{"formula": "(0001)-oriented α-Al2O3 with its surface hydroxylated to 15.3 bridging OH per nm²", "case": "Al atom (in C4H10AlO; bonded to O and C, and to 3 O of the surface) of the adsorbed product of the step O-H* + AlMe2(OiPr) → O-AlMe(OiPr)* + CH4, coverage = 0.73/nm2", "xc": "r2SCAN ΔSCF on r2SCAN+rVV10 geometries", "remark": "not checked against measurements; the product may have lower forms", "Al 2p3/2 core-level shift relative to Al bonded to O and 2 C in gas-phase AlMe2(OiPr) [eV]": -1.90, "initial-state part of the Al 2p3/2 shift (relative to Al bonded to O and 2 C in gaseous AlMe2(OiPr)) [eV]": -0.91, "final-state part of the Al 2p3/2 core-level shift relative to Al bonded to O and 2 C in gas-phase AlMe2(OiPr) [eV]": -0.99}